First-principles data

r2SCAN+rVV10 run on P-6m2 ZrTe(11-20) on P63/mmc MoSe2(0001) (remark: this method failed a lab check: work of separation) finished: interface separation energy = 0.38 J/m^2
r2SCAN+rVV10 run on Cu3Au(111) bonded to fluorite-structured CoSi2(110) finished: work of interfacial separation per unit area = 3.06 J/m^2, Wad (capped at 2γ_metal) = 3.06 J/m^2, contact angle (CA) = 28 deg, equilibrium interfacial distance d0 = 2.02 Å
r2SCAN+rVV10 run on ScAl3N4(010) [Cm] [wurtzite (11-20)]/ZnGeN2(010) [Pna21] interface finished: interface separation energy = 4.22 J/m^2, closest atomic contact across the interface = 1.86 Å, interface dipole potential = -1.65 eV
r2SCAN+rVV10 run on F-43m BP(100) on P63mc CdSe(10-10) finished: interface separation energy = 1.52 J/m^2, closest atomic contact across the interface = 2.04 Å, interface dipole potential = 0.80 eV